Calculations on Cs3Li2CeBr8 (P-3m1) with r²SCAN+U yield a separation of the two highest valence bands in the VBM spin channel of 0.22 eV and an energy offset to the valence-band maximum of the other spin channel of 0.22 eV.